Calculated properties

## Al2ZnAuLa (space group I-4m2, tetragonal)
DFT (r2SCAN) results
ΔEf: -0.62 eV per atom

## Zn2GeSiSbAs3 (space group P1, triclinic)
DFT (r2SCAN) results
average distance between Sb and its 4 nearest neighbours: 2.592 angstrom

## MgCd4SeTe4 (space group I-4m2, tetragonal)
DFT (r2SCAN) results
atomic volume: 33.6 Å^3/atom

## BaGeF6 (barium hexafluorogermanate) (space group Fm-3m, cubic)
DFT-PBEsol results
ΔEf: -3.08 eV per atom

## Au2Pt (space group P-3m1, trigonal)
EAM (force field) results
atomic volume: 16.4 Å^3/atom

## Li2LuBiTe4 (space group P2/m)
r2SCAN+D3(BJ)+SOC results
ΔEf: -1.00 eV per atom

## VFe3 (space group Pm-3m), +1% uniaxial strain along [111]
r2SCAN+SOC results
remark: doubtful
magnetization M: 1.19 μB per atom

## In2Zn2Ag2Se3S3 (space group P1, triclinic)
DFT-PBEsol results
remark: doubtful: it relaxed to a cell whose proportions differ from the given one's by over 8%
calculated E_gap: 0.13 eV